1. SnSiO4 in Cmmm: revPBE0 calculated energy band gap 4.9 eV
2. ordered AgI₀.₅Cl₀.₅ in P4/mmm: PET-OMAD-S (machine-learned potential) (remark: doubtful: the cell and its end members may not have kept one structure) formation energy referenced to the Fm3̄m phases of AgCl and AgI 22.87 meV per atom
3. CuNbO₃ in C2/m, +3% (100) biaxial strain, out-of-plane dimension fixed: r2SCAN energy difference ΔE with respect to the unstrained lattice 14.81 meV per atom, average in-plane stress (tensile positive) 5.791 GPa
4. Ba₂BiTaO₆ in R3̄: PBEsol lowest q = 0 optical phonon frequency ν_opt (minus sign if imaginary) 16.65 cm-1, orientationally averaged electronic relative permittivity εr,∞ 5.677, n∞ (orientational average) 2.383, Δn (ne − no) -0.029
5. ordered Zr₀.₅Ti₀.₅S₃ in Pm: DD-r²SCANH calculated energy band gap 1.6 eV
6. ZrGeO₄ (zirconium germanate) in Cmmm, uniaxial strain ε = -2.25% along [100]: PBEsol on HSE06 bands with spin–orbit coupling 300 K electron mobility averaged over x, y and z 175.9 cm² V⁻¹ s⁻¹, μn (∥ stress, 300 K) 175.2 cm² V⁻¹ s⁻¹, average electron mobility perpendicular to the stress at 300 K 176.3 cm² V⁻¹ s⁻¹
7. K₂OsO₂Br₄ in I4/mmm: r2SCAN highest Γ-point phonon frequency of the simulation cell 959.6 cm-1
8. chalcopyrite MgSnP₂, uniaxial strain ε = +3.6% along [110]: DD-RSH-CAM calculated energy band gap 2.0 eV